compound; space group; case; theory; remark; result; experimental value
orthorhombic ordered Nb0.5Ta0.5; No. 65; -; PBE; -; "density of states within about 0.2 eV of the Fermi energy 1.382 states/eV per atom; mean magnitude of the group velocity on the Fermi surface 5.433 10⁵ m/s"; -
rhombohedral ordered Zr0.4Ti0.6N; No. 166; -; revPBE; -; density of states within about 0.2 eV of the Fermi energy 0.394 states/eV per atom; -
SnGe; Pmma; -0.8% uniaxial strain along [100]; LAK; doubtful; density of states within about 0.2 eV of the Fermi energy 0.053 states/eV per atom; -
orthorhombic Ag2 Cu2 In3 Sn1; No. 25; -; r2SCAN; -; density of states within about 0.2 eV of the Fermi energy 0.298 states/eV per atom; -
cubic Ag1 Al1 Nb1 Ru1; No. 216; -; PBE; -; "density of states within about 0.2 eV of the Fermi energy 1.026 states/eV per atom; mean magnitude of the group velocity on the Fermi surface 2.434 10⁵ m/s"; -
orthorhombic ordered TiSi0.5Ge0.5; No. 47; strained +3.38% in shear between [001] and [010]; PBEsol; -; "density of states within about 0.2 eV of the Fermi energy 0.554 states/eV per atom; elastic strain energy -1.502 meV atom⁻¹; shearing stress -0.712 GPa"; -
cubic Ge1 Mo1; No. 198; (001)-plane biaxial strain: +2%; PBEsol; -; "density of states within about 0.2 eV of the Fermi energy 0.763 states/eV per atom; elastic strain energy 14.99 meV atom⁻¹; mean in-plane normal stress in the tension-positive convention 7.509 GPa"; -
cubic Ag2 Cu1 Sn1; No. 225; at 12 gigapascals; LDA; -; density of states within about 0.2 eV of the Fermi energy 0.201 states/eV per atom; -
diamond-cubic tin; -; +1% equibiaxial strain in (111), other strain components zero; r2SCAN; -; density of states within about 0.2 eV of the Fermi energy 0.024 states/eV per atom; -
Mo2N; I41/amd; -; PBEsol; -; density of states within about 0.2 eV of the Fermi energy 0.688 states/eV per atom; -
monoclinic C1 Hf1 N1 Zr1; No. 10; -; PBEsol; -; density of states within about 0.2 eV of the Fermi energy 0.253 states/eV per atom; -
hcp Cu; P63/mmc; +2.25% biaxial strain in the (10-10) plane, other dimensions held; PW91; -; "density of states within about 0.2 eV of the Fermi energy 0.328 states/eV per atom; mean magnitude of the group velocity on the Fermi surface 9.782 10⁵ m/s"; -
orthorhombic Pt1 Si2 Ti1; No. 31; -; WC; -; density of states within about 0.2 eV of the Fermi energy 0.351 states/eV per atom; -
hexagonal close-packed zinc; -; -; PBE+D3(BJ); -; "density of states within about 0.2 eV of the Fermi energy 0.193 states/eV per atom; mean magnitude of the group velocity on the Fermi surface 14.68 10⁵ m/s"; -
fcc ruthenium; -; -; PBE; -; "density of states within about 0.2 eV of the Fermi energy 1.115 states/eV per atom; mean magnitude of the group velocity on the Fermi surface 6.645 10⁵ m/s; VRH shear modulus G 182.4 GPa; VRH Young's modulus 456.9 GPa; C11 468.5 GPa; C12 226.9 GPa"; "Ru (P63/mmc): shear modulus 172 GPa; Ru (hcp, P63/mmc): Young's modulus 414 GPa (293 K, static)"
ordered Hf0.5Zr0.5Se2; -; free-standing 2D crystal, with the lattice vectors of HfZrS4; PBEsol; -; density of states within about 0.2 eV of the Fermi energy 0.159 states/eV per atom; -
HfRhGe; P-62m; +2.25% biaxial strain in the (0001) plane, other dimensions held; r2SCAN; -; "density of states within about 0.2 eV of the Fermi energy 0.638 states/eV per atom; elastic strain energy 19.60 meV atom⁻¹; mean in-plane normal stress in the tension-positive convention 8.352 GPa"; -
B2 VRu; No. 221; -; PBEsol; -; density of states within about 0.2 eV of the Fermi energy 1.522 states/eV per atom; -
cubic Ag1 Cu1 Pd1 Sb1; No. 216; with the lattice vectors of AgCuPdAl; PBEsol; -; "density of states within about 0.2 eV of the Fermi energy 0.234 states/eV per atom; mean magnitude of the group velocity on the Fermi surface 9.988 10⁵ m/s"; -
trigonal Mo1 Re1 S2 Se2; No. 156; -; LDA; -; density of states within about 0.2 eV of the Fermi energy 0.453 states/eV per atom; -
zincblende cobalt mononitride; -; ε_[111] = -2.4%, uniaxial; PBE; -; "density of states within about 0.2 eV of the Fermi energy 0.737 states/eV per atom; mean magnitude of the group velocity on the Fermi surface 4.868 10⁵ m/s; elastic strain energy 2.929 meV atom⁻¹; stress along the uniaxial loading direction (positive for tension) -4.263 GPa"; -
fcc Ca; Fm-3m; -; PBE; -; "density of states within about 0.2 eV of the Fermi energy 1.252 states/eV per atom; direction-averaged Drude plasma frequency 4.265 eV; bulk resistivity × MFP, directional mean 11.98 10⁻¹⁶ Ω m²"; -
FeCl2; -; sheet; r2SCAN; -; "density of states within about 0.2 eV of the Fermi energy 0.751 states/eV per atom; degree of spin polarisation around E_F -100 %; maximum site-projected spin moment 3.574 Bohr magnetons"; -
Ti6AlSb; P-6m2; at 7.5 GPa; PBE; -; density of states within about 0.2 eV of the Fermi energy 1.003 states/eV per atom; -